Calculated properties

1. tetragonal HgF (mercurous fluoride) (No. 139), under 1 GPa: RS-DDH calculated band gap 2.71 eV
2. fluorite-type PtSn₂, under biaxial strain of +1.5% in the (111) plane, other dimensions fixed: r2SCAN meta-GGA density of states within about 0.2 eV of the Fermi level 0.329 states/eV per atom, mean Fermi velocity 9.265 10⁵ m/s, energy relative to the unstrained cell 6.944 meV/atom, mean in-plane stress, positive in tension 3.240 GPa